First-principles data

SCAN+rVV10 gives ordered MgBiAs0.5P0.5 (C2, #5) a harmonic mean of the directional hole effective masses of 0.156 m0.
r2SCAN+SOC predicts that BeZnS2 (Pmn21, #31) (remark: doubtful) has a harmonic mean of the directional hole effective masses of 0.554 m0.
mTASK predicts that RaMgPH (P3m1, #156) (remark: doubtful) has a harmonic mean of the directional hole effective masses of 0.852 m0.
GAM predicts that Ti2N2O (Cmc21) (remark: doubtful) has a harmonic mean of the directional hole effective masses of 2.025 m0.